Calculated properties

With r2SCAN molecular dynamics, we obtain for the recoil ejection of Mo from the surface of pristine Mo(110) after an uptake of 14.3 H atoms nm⁻² (Mo kicked along the outward surface normal with 8.582 eV, bonded by 10 Mo-Mo and 3 Mo-H bonds, 1.08 Å beneath the topmost atom, 0.84 nm² supercell, T = 0 K, single trajectory) a Mo height change z(13.97 fs) − z(0) of 0.56 angstrom, a Mo height change z(27.17 fs) − z(0) of 1.05 angstrom, a Mo height change z(42.57 fs) − z(0) of 1.56 angstrom, a Mo height change z(57.97 fs) − z(0) of 2.01 angstrom, a Mo height change z(77.77 fs) − z(0) of 2.51 angstrom and a Mo height change z(104.17 fs) − z(0) of 3.03 angstrom.